Calculated properties

Formula; Symmetry; Case; Theory; Minimum Zn–Zn nearest-neighbor distance [Å]; Shortest Zn–Ru distance [Å]; Minimum Ru–Ru nearest-neighbor distance [Å]
Ru; P6₃/mmc, no. 194; Zn randomly substituted for Ru, 12.0 for every 100 atomic sites of the perfect crystal; PBEsol; 2.59; 2.59; 2.54